First-principles data

Compound	System	Method	Remark	Harmonic-oscillator adsorption free energy at 10 Pa, 200 °C [eV]	Harmonic-oscillator adsorption free energy at 10 Pa, 300 °C [eV]	Harmonic-oscillator adsorption free energy at 10 Pa, 400 °C [eV]
Al/Ru-terminated RuAl(110) with adsorbed CH3CH(CH3)CH(CH3)CH3	-	r2SCAN+rVV10//rev-vdW-DF2	the same calculation in rev-vdW-DF2 missed its lab check on binding energies; the slab's lower magnetic state isn't used	0.31	0.56	0.81
Ni(iPr-dad)2 adsorbed on Al-terminated Ni2Al3(10-11)	iPr-dad: 1,4-diisopropyl-1,4-diazabutadiene	rev-vdW-DF2	this method missed its lab check on binding energies	-1.02	-0.71	-0.40